First-principles data

HfV2Ga4 (I4/mmm) by r2SCAN+SOC → formation enthalpy -0.42 eV/atom
GaSc₅N₆ (P2/m, monoclinic) by LDA → atomic volume 10.6 Å³ per atom